Relaxed structures from a DFT study of the aqueous cleavage of the Si-O bond of Si(NH2)2(OH)-OSiH3 (a cluster model of silicon oxynitride) by two HF; 3 further explicit waters, its parts already together

They can include metastable forms and fragments. Learned potentials proposed many of the starting structures.

The reactants' complex (2 F, 16 H, 2 N, 5 O and 2 Si atoms, singlet), relaxed in B3LYP-D4 in a continuum of water:
27
pbc="F F F"
N 2.404 -1.729 -0.938
Si 0.966 -1.324 -0.174
N 1.195 -0.037 1.099
O 0.375 -2.615 0.594
O -0.043 -0.567 -1.18
Si -1.319 -0.541 -2.227
F -2.332 1.58 0.411
F -1.32 0.408 2.118
O 1.914 2.279 -0.304
O -1.689 -2.207 2.206
O -0.593 3.15 -0.955
H 2.821 -1.138 -1.653
H 3.079 -2.366 -0.521
H 1.529 0.86 0.664
H 0.291 0.181 1.582
H -0.396 -2.517 1.23
H -1.497 0.848 -2.701
H -2.54 -1.015 -1.538
H -1.022 -1.428 -3.377
H -0.763 2.975 -1.894
H -1.875 1.036 1.197
H 1.874 -0.302 1.822
H 2.349 2.992 0.188
H -1.642 -1.219 2.262
H -1.552 -2.523 3.112
H -1.237 2.581 -0.476
H 1.022 2.638 -0.549

The products' complex (2 F, 16 H, 2 N, 5 O and 2 Si atoms, singlet), relaxed in B3LYP-D4 in a continuum of water:
27
pbc="F F F"
N 0.147 -1.196 -1.809
Si -0.328 -1.048 0.072
N -1.011 -0.955 1.895
O 1.038 -1.996 0.572
O -0.667 2.557 1.167
Si -2.274 2.73 0.847
F -1.298 -2.435 -0.134
F -1.618 -0.054 -0.414
O 3.41 -1.357 -0.665
O 0.624 0.411 0.29
O 1.481 1.612 -2.018
H 0.658 -0.373 -2.153
H -0.685 -1.296 -2.397
H -2.004 -0.7 1.92
H -0.923 -1.851 2.382
H 2.57 -1.61 -0.209
H -2.661 4.038 1.432
H -2.567 2.756 -0.608
H -3.096 1.669 1.486
H 2.45 1.584 -2.015
H -0.189 1.748 0.829
H 0.74 -2.01 -1.992
H 3.179 -0.559 -1.164
H -0.517 -0.261 2.463
H 1.446 0.264 0.781
H 1.217 1.28 -1.127
H 0.876 -2.949 0.569

An intermediate (2 F, 16 H, 2 N, 5 O and 2 Si atoms, singlet), relaxed in B3LYP-D4 in a continuum of water:
27
pbc="F F F"
N -0.054 -1.072 -2.616
Si -0.555 -0.68 -0.775
N -1.139 -0.411 1.052
O -0.273 1.012 -1.039
O 1.085 -0.941 -0.232
Si 1.905 -2.329 0.074
F -0.899 -2.351 -0.574
F -2.157 -0.45 -1.298
O -1.682 2.992 0.087
O -0.201 2.227 2.256
O 2.204 1.183 1.256
H -0.703 -0.635 -3.276
H -0.053 -2.076 -2.824
H -2.153 -0.28 1.102
H 0.638 1.284 -0.862
H 1.845 0.427 0.745
H 3.305 -1.95 0.394
H 1.922 -3.234 -1.104
H 1.348 -3.068 1.237
H -0.921 -1.219 1.642
H -1.235 2.241 -0.391
H 1.408 1.598 1.651
H -0.395 2.666 3.097
H -0.717 0.413 1.505
H -0.791 2.643 1.58
H -2.612 2.73 0.159
H 0.88 -0.72 -2.844

An intermediate (2 F, 16 H, 2 N, 5 O and 2 Si atoms, singlet), relaxed in B3LYP-D4 in a continuum of water:
27
pbc="F F F"
N -1.493 0.118 0.98
Si -0.431 0.844 -0.198
N 0.344 1.962 1.24
O 1.117 0.284 -0.423
O -0.856 2.26 -0.971
Si -1.649 2.621 -2.366
F -1.076 -0.146 -1.445
F 1.617 0.011 3.179
O 1.509 -2.04 -1.921
O 1.339 -3.297 0.56
O 0.121 -1.667 2.353
H -2.3 -0.381 0.609
H -1.782 0.664 1.791
H 0.793 1.399 1.977
H -0.343 2.572 1.693
H 1.21 -0.473 -1.039
H -0.926 2.102 -3.554
H -1.721 4.099 -2.459
H -3.029 2.074 -2.362
H 0.84 -2.269 -2.586
H -0.519 -1.102 1.823
H 1.068 2.575 0.858
H 0.998 -0.75 2.829
H 0.87 -4.138 0.449
H 1.377 -2.902 -0.342
H 0.563 -2.265 1.693
H 2.362 -2.157 -2.369

An intermediate (2 F, 16 H, 2 N, 5 O and 2 Si atoms, singlet), relaxed in B3LYP-D4 in a continuum of water:
27
pbc="F F F"
N -0.737 1.386 0.772
Si -0.051 -0.026 -0.39
N 0.708 -1.451 -1.481
O -0.671 -1.25 0.748
O 0.611 1.156 -1.46
Si 2.024 1.967 -1.537
F 1.401 -0.041 0.54
F -0.383 -1.262 3.093
O -3.301 -1.801 -0.19
O -1.547 -0.095 -1.258
O 1.672 0.567 3.262
H -0.971 2.224 0.234
H -0.07 1.673 1.495
H 0.643 -1.233 -2.479
H 0.23 -2.345 -1.337
H -0.503 -1.25 2.02
H 3.186 1.055 -1.718
H 1.968 2.881 -2.707
H 2.265 2.788 -0.32
H -3.357 -2.619 -0.706
H -2.833 -1.156 -0.776
H -1.591 1.099 1.259
H 1.818 0.502 2.301
H 1.699 -1.611 -1.276
H 0.932 -0.061 3.392
H -1.569 0.479 -2.035
H -1.574 -1.577 0.555

An intermediate (2 F, 16 H, 2 N, 5 O and 2 Si atoms, singlet), relaxed in B3LYP-D4 in a continuum of water:
27
pbc="F F F"
N -1.752 -0.959 1.036
Si 0.018 -1.233 0.287
N 1.71 -1.306 -0.662
O 0.253 -2.734 1.071
O -0.325 0.34 -0.732
Si -1.053 0.436 -2.246
F -0.71 -2.024 -1.037
F 0.426 2.274 0.42
O 2.764 1.515 -0.769
O 0.728 -0.315 1.544
O -2.02 1.984 1.588
H -2.504 -1.287 0.423
H -1.847 -1.473 1.916
H 2.38 -1.883 -0.147
H 2.139 -0.37 -0.765
H 3.517 1.626 -0.17
H -2.436 -0.08 -2.185
H -0.252 -0.297 -3.248
H -1.066 1.881 -2.568
H -1.127 2.219 1.251
H -0.004 1.263 -0.259
H -1.935 0.037 1.248
H 2.002 1.912 -0.292
H 1.632 -1.715 -1.598
H 0.775 0.647 1.425
H -1.991 2.187 2.535
H 0.68 -2.644 1.934

An intermediate (2 F, 16 H, 2 N, 5 O and 2 Si atoms, singlet), relaxed in B3LYP-D4 in a continuum of water:
27
pbc="F F F"
N -1.075 1.204 0.801
Si 0.792 0.847 1.064
N 2.687 0.624 1.417
O 0.543 -0.608 1.771
O 1.079 1.042 -0.529
Si 1.473 0.746 -2.089
F 0.872 2.205 1.977
F -2.2 -0.957 -0.514
O -1.908 -1.737 1.949
O 0.062 -2.285 -0.945
O -2.831 0.261 -2.746
H -1.218 2.089 0.305
H -1.599 1.275 1.679
H 2.886 0.516 2.417
H 3.241 1.422 1.09
H -0.788 -1.791 -0.826
H 2.052 1.987 -2.658
H 2.473 -0.344 -2.171
H 0.263 0.378 -2.86
H -1.811 -2.699 2.009
H -2.144 -1.552 1
H -1.535 0.456 0.235
H -1.982 0.441 -3.175
H 3.068 -0.208 0.955
H -2.588 -0.21 -1.906
H 0.552 -2.1 -0.13
H -0.365 -1 1.879
